Calculated properties

- cubic TiCu4S4 [P-43m, no. 215]: r²SCAN ρ 4.62 g/cm³, E_hull (compound itself excluded from the hull) 8 meV per atom, energy of cohesion 4.28 eV per atom
- orthorhombic ordered Hf0.5Zr0.5O2 [P21212, no. 18]: r²SCAN ε(0) 23.9; vs measured: Hf0.5Zr0.5O2 (alloy, mixed orthorhombic/tetragonal): static permittivity = 61 (298 K, 10 nm ALD film, oxygen-deficient (0.1 s ozone dose), 1 kHz, zero bias, small-signal capacitance)